HKO (P2₁/c) by GW (G0W0 from r²SCAN) => calculated bandgap energy 6.57 eV
Ni₃Ru₅ (P6̄m2) by r2SCAN => calculated bandgap energy 0.00 eV
CaCd₂Cs₂S₄ (010) surface (C2/m), 6.3 Å thick by HSE06 (remark: doubtful: the cell's symmetry or starting geometry may have kept it from a lower structure) => calculated bandgap energy 1.91 eV
S₂SnSr (110) surface (P2₁/m), 8.8 Å thick by HSE06 => calculated bandgap energy 1.36 eV
Bi₄NiPdPt₂ (P2/m) by PBEsol => calculated bandgap energy 0.00 eV
Al₃CoLa₃Si₂ (P6̄2m) by LDA => calculated bandgap energy 0.00 eV
AsPZr₃ (Cmcm) by HISS => calculated bandgap energy 0.00 eV
CrMoCN (P-3m1), (11-20) surface, 4.1 Å film by LDA => calculated bandgap energy 0.00 eV